Simulation summary

[r²SCAN+rVV10] C8H4Br6 [No. 15]: energy above hull = 214 meV/atom, cohesive energy = 4.34 eV/atom, density = 3.14 g/cm³
[r2SCAN] Hf3ZrNi2 [No. 63]: electrons per atom (filled shells, Hf 5d) = 3.1, band centre from the Fermi level (filled shells, Hf 5d) = -1.76 eV, electrons per atom (filled shells, Zr 4d) = 3.2, band centre from the Fermi level (filled shells, Zr 4d) = -1.57 eV, electrons per atom (filled shells, Ni 3d) = 8.8, band centre from the Fermi level (filled shells, Ni 3d) = -2.42 eV
[r²SCAN+rVV10] FrRb2I3 [P-3m1]: mean Bader basin volume (Fr) = 47.3 Å³, mean Bader basin volume (Rb) = 31.1 Å³, mean Bader basin volume (I) = 64.3 Å³
[HSE06] C9H15BN8 [No. 2]: calculated band gap = 5.88 eV
[r2SCAN] Y2ScGa2 [No. 127]: states at the Fermi level = 0.67 per eV per atom
[r2SCAN] La5Ge3S [No. 193]: net magnetic moment = 0.10 μB per atom
[r2SCAN] BaMgPt2Ga2 [No. 164]: mean Bader charge (Ba) = 1.31 e, mean Bader charge (Mg) = 1.62 e, mean Bader charge (Pt) = -1.65 e, mean Bader charge (Ga) = 0.18 e
[r2SCAN] CaGa2(SeO3)4 [P-1]: elastic constant (C24) = 8.2 GPa, elastic constant (C25) = -6.4 GPa, elastic constant (C26) = 4.1 GPa, elastic constant (C34) = 8.2 GPa, elastic constant (C35) = 2.6 GPa, elastic constant (C36) = 8.2 GPa